Computed values

Q: What does r²SCAN give for helium at an interstitial site (He_i) in Ga2NTa3 (space group P4132)?
A: The interstitial helium binding energy is -4.30 eV, the relaxation volume Ω_rel of an interstitial helium atom is 7.2 Å³ and the net cell magnetic moment change ΔM for one added He atom is 0.00 μB.

Task: estimate the r²SCAN result for helium at an interstitial site (He_i) in S5Sc6 (space group C2/m).
Answer: interstitial helium binding energy -1.78 eV, relaxation volume Ω_rel of an interstitial helium atom 5.6 Å³ and net cell magnetic moment change ΔM for one added He atom 0.00 μB

Task: estimate the r²SCAN result for helium at an interstitial site (He_i) in Ag3GaMg2 (space group Cmmm).
Answer: interstitial helium binding energy -2.20 eV, relaxation volume Ω_rel of an interstitial helium atom 24.5 Å³ and net cell magnetic moment change ΔM for one added He atom 0.00 μB

Task: estimate the r²SCAN result for helium at an interstitial site (He_i) in Co7Mn (space group Fm-3m).
Answer: interstitial helium binding energy -4.62 eV, relaxation volume Ω_rel of an interstitial helium atom 8.5 Å³ and net cell magnetic moment change ΔM for one added He atom 0.24 μB

Task: estimate the r²SCAN result for helium at an interstitial site (He_i) in Au2O4Sr (space group I41/a) (remark: in a cell of 14 atoms).
Answer: interstitial helium binding energy -0.96 eV and relaxation volume Ω_rel of an interstitial helium atom 13.2 Å³

Task: estimate the r²SCAN result for helium at an interstitial site (He_i) in N6Sc5Ti (space group C2/m).
Answer: interstitial helium binding energy -3.48 eV, relaxation volume Ω_rel of an interstitial helium atom 5.2 Å³ and net cell magnetic moment change ΔM for one added He atom 0.00 μB

Task: estimate the r²SCAN result for helium at an interstitial site (He_i) in C4Nb3Ta2 (space group C2/m).
Answer: interstitial helium binding energy -3.50 eV, relaxation volume Ω_rel of an interstitial helium atom 7.9 Å³ and net cell magnetic moment change ΔM for one added He atom 0.00 μB

Task: estimate the r²SCAN result for helium at an interstitial site (He_i) in MAX-phase CGaZr2.
Answer: interstitial helium binding energy -1.32 eV, relaxation volume Ω_rel of an interstitial helium atom 4.2 Å³ and net cell magnetic moment change ΔM for one added He atom 0.00 μB